First-principles data

Crystal & Space group & System & Functional & Result \\
\hline
F4SbTl & C2 & (001) in-plane biaxial strain of -2% & HSE06 & softest optical mode frequency at q = 0 (negative if unstable) 39.49 1/cm \\
Co2GaGe2 & P-3m1 & - & PBEsol & softest optical mode frequency at q = 0 (negative if unstable) 139.5 1/cm \\
AuNa3Te2 & R-3c & - & PBEsol & me* 0.30 m_e \\
B4YZr & P6/mmm & superlattice with 1/1 periodicity & HSE06 & mean density of states in a window of roughly ±0.4 eV centred on EF 0.190 states/eV per atom; Voigt–Reuss–Hill shear modulus 210.6 GPa; isotropic Young's modulus in the Voigt–Reuss–Hill (VRH) scheme 472.3 GPa; elastic modulus C11 504.3 GPa; elastic modulus C12 42.66 GPa; elastic modulus C13 92.96 GPa \\
CoRuTa & P6_3/mmc & uniaxial strain ε = -1.5% along [0001] & PBEsol & volume 13.3 A^3/atom \\
Pb3Sn & R3m & - & HISS & calculated energy gap 0.00 eV \\
CdPb2Se4Sn & R3m & uniaxial strain ε = +1.6% along [0001] & HSE06 & unit-cell parameter a 4.241 Å; length of lattice vector c 42.20 Å; ρ_calc 7.286 g/cm³; mean nearest-neighbor separation 2.956 Å; shortest Sn–neighbor distance in the first coordination shell 2.969 Å; longest Sn bond length in the first coordination shell 3.061 Å \\
InSc2Zn & P4/mmm & - & r²SCAN+D3(BJ)-ATM & calculated energy gap 0.00 eV \\